First-principles data

(RPA+rSE)@PBEsol//r2SCAN+rVV10 predicts that the reaction O(surface) + H2S(g) → S(surface) + H2O(g) on initially bare tetragonal SrTiO3(001), SrO-ended, after replacing 7.4 O per nm² by S (1.21 nm² cell) (remark: not checked against measurements; a rebuilt layer, which a real surface needn't reach; rSE may overbind here) has a mean energy of reaction for building up this coverage from zero of -0.12 eV.
HSE06 on r2SCAN geometries gives an O atom (bonded to 2 In and 1 Ga; 2.51 Å from the defect) at an O vacancy with one H 3.6 Å away (charge -1; as H on metal; the missing O was bonded to 3 In; the metals nearest to the vacant site are Ga at 1.7 Å, In at 1.7 Å, In at 2.3 Å, In at 3.1 Å and In at 3.1 Å) in amorphous 3:1:1 indium-gallium-zinc oxide (remark: such values missed their lab check; a learned potential made the glass; it may ionize in a larger cell; metals trap two of the electrons, and in HSE06 such forms are almost never as stable as charge +1) a C_Q(¹⁷O) of 4.70 MHz.
PBEsol on r2SCAN+rVV10 geometries predicts that a freestanding (001)-oriented Hf$_{0.5}$Zr$_{0.5}$O$_2$ thin film 6 cation layers thick, cut from the ferroelectric orthorhombic Pca2_1 phase (polar axis c, Hf and Zr in alternate planes, 1×2 cell, with 2 × (OH⁻ added on the positive face and H⁺ added on the negative face), doped with 1 Ce for Hf per 53 Å² cell, dopants in the outermost cation layer at the polarization's negative face) (remark: the same calculation in r2SCAN+rVV10 missed its lab check) has an E$_{seg}$(Ce) vs. slab center, negative means segregation is favored of -0.914 eV per Ce.
PBEsol ΔSCF on r2SCAN+rVV10 geometries gives an O atom (in H3O2Si; bonded to H and O; accepting an H bond from O, donating an H bond to O) of the adsorbed product of the step O-SiH3* + H2O2 → O-SiH2(OOH)* + H2 (earlier: SiH3(NiPr2) binds at O-H and loses NiPr2 as HNiPr2) on OH-terminated α-cristobalite SiO$_2$(101) bearing 4.9 single Si–OH groups per square nanometer (coverage 0.61 per nm²) (remark: its lab check passed, but had no case like this; the product may have lower forms; less sure, as electrons probably drifted into a level that the hole pulls down) an O 1s binding energy (referenced to the vacuum level of the adsorbate-free surface, calibrated to one measured line) of 539.50 eV and an O 1s relative binding energy (substrate line set to zero) of 1.55 eV.
RPBE on rescaled PBEsol geometries gives a free-standing 0.69 nm thick (100) film of Ni (Fm-3m) (4 atomic layers, 300 K, current along [001]) (remark: not checked against measurements) a ballistic conductance per width G/W at -0.2 eV relative to the Fermi level of 14.4 G₀/nm, a ballistic conductance per width G/W at -0.1 eV relative to the Fermi level of 15.9 G₀/nm, a ballistic conductance per width G/W at +0.1 eV relative to the Fermi level of 12.9 G₀/nm and a ballistic conductance per width G/W at +0.2 eV relative to the Fermi level of 11.7 G₀/nm.
rev-vdW-DF2 predicts that CHC adsorbed on C-precovered Ir(111) with 3.9 C atoms per nm² (1.03 nm² cell) (remark: the layer rearranges into a higher form than its reference, and a lower one may exist; the search may have missed a lower arrangement of the layer) has a shortest C–Ir bond length between adsorbate and surface of 1.91 Å, an intra-adsorbate C–C bond length of 1.34 Å and a C-H bond length of the adsorbed species of 1.08 Å.
PBE0-D3(BJ)//ωB97X-D3(BJ) predicts that the reactant complex of the gas-phase protolysis Sc(acac)3 + CH3OH → Sc(CH3O)(acac)2 + Hacac (singlet; Hacac: acetylacetone (enol), acac: acetylacetonate) (remark: not checked against measurements) has an enthalpy at 298 K with respect to the infinitely separated reactants of -36.3 kJ/mol.
PBEsol gives layered hexagonal (held flat) Zn0.67Mg0.33O with Se on 8.33% of the anion sites (stress-free, one quasi-random Zn32Mg16O44Se4 cell) (remark: not checked against measurements) an a-axis lattice constant of 3.514 Å and a c-axis length of 4.520 Å.
r2SCAN gives H interstitial in amorphous In-Mg-O (In:Mg = 5:1) (charge -1, with H bonded to In at 1.82 Å, In at 2.06 Å, and 2.50 Å from the nearest O) (remark: a learned potential made the glass; this method's wavenumbers just missed their lab check) a highest H vibrational frequency in the harmonic approximation of 1605 cm-1 and a Bader net charge on hydrogen of -0.47 e.
ωB97M-V/C-PCM//B3LYP-D4 with no outer waters gives the aqueous equilibrium [Mn(H2O)6]³⁺ + H3SiO4⁻ ⇌ [Mn(H3SiO4)(H2O)5]²⁺ + H2O (ligand, in any protonation state: silicate) (remark: the same calculation in ωB97M-V/SMD missed its lab check) a log10 K$_{assoc}$ at T = 25 °C of 39.1.
r2SCAN with semicore states gives an O atom (bonded to 2 In and 1 Ga at 1.83 to 2.22 Å) in amorphous 2:1:2 indium-gallium-zinc oxide (defect-free, quenched sample 5) (remark: such values missed their lab check; a learned potential made the glass) a C_Q(¹⁷O) of 4.85 MHz.
PBEsol ΔSCF on r2SCAN+rVV10 geometries predicts that a Cl atom (bonded to Al, and to Al of the surface; Cl-Al 2.39 Å, Cl-surface Al 2.24 Å) of intact adsorbed AlCl3 on partially F-terminated AlN(0001) (three F to every four top Al atoms) (coverage 1.00 per nm²) (remark: its lab check passed, but had no case like this; the slab has an unscreened polarization field; partly dissociated, with a bond stretched by over 18%; the slab's own field lowers the top's lines by roughly 0.55 eV against the substrate's; at best metastable, as a reacted form is lower; a bond of the surface opens) has a Cl 2p3/2 binding energy (referenced to the vacuum level of the adsorbate-free surface, calibrated to one measured line) of 205.67 eV.